Sr4PdZn3 (space group Pmm2) by r2SCAN+SOC => density of states within about 0.4 eV of the Fermi level 0.664 states/eV per atom
ZrTiSe4 (space group P2/m), Na substituting for Zr, 1 in 4 by DFT-HSE06 => density of states within about 0.4 eV of the Fermi level 0.207 states/eV per atom
Na₂FrSbS₄ (space group I4̄2m, tetragonal) by DFT-HSE06 => calculated widest gap near the Fermi level 3.417 eV, calculated gap between filled and empty levels 3.417 eV
LaMg₆Ca (space group P6̄m2, hexagonal), neutral vacancy on the calcium sublattice, 48 atoms per supercell, pure elements as reference by r2SCAN-L (remark: doubtful: it includes the strain energy of another functional's geometry) => defect formation energy 1.39 eV
SnRuCa (space group P4/nmm, tetragonal), (100)-oriented surface, 11.3 Å thick layer by BLYP (remark: doubtful: it includes the strain energy of another functional's geometry) => surface energy 0.79 J/m²
Ga₄N₂AsSb (space group P4̄m2, tetragonal), phosphorus-for-antimony substitution, 1 in every 4 substituted by rev-vdW-DF2 (remark: doubtful: it includes the strain energy of another functional's geometry) => substitution energy -0.95 eV
Cd₂MgS₃ (space group Cmc2₁, orthorhombic) by DFT-HSE06 => calculated band gap 2.93 eV
CrV₃Se₈ (space group R3̄m, rhombohedral), freestanding sheet, 1-layer slab by rVV10 => net moment 0.13 μB per atom
Al₃RhRu₂ (space group P4/mmm, tetragonal), neutral vacancy on the ruthenium sublattice, supercell of 24 atoms by optB88-vdW => density of states within about 0.4 eV of the Fermi level 0.500 states/eV per atom
IrIn (space group C2/m) by HSE03 => calculated band gap 0.00 eV
Hf₂Sb (space group I4/mmm, tetragonal), bismuth-for-antimony substitution, 1 in every 16 substituted by DFT-r2SCAN => density of states within about 0.4 eV of the Fermi level 0.669 states/eV per atom
Hf2S3Se (space group P21/m) by HSE06+D3 => calculated band gap 1.58 eV